Calculations on a neutral Zr-on-Hf antisite (site 2 of 3) in Hf3ZrC2Sn2 (P3m1) (32-atom cell, chemical potentials of the pure elements) with r2SCAN+SOC yield a formation energy of -0.10 eV.
With SG4, we obtain for the neutral Au self-interstitial in Zn3Au9La (P-1) (26-atom cell, chemical potentials of the pure elements) (remark: doubtful: it includes the strain energy of another functional's geometry) a formation energy of 1.06 eV.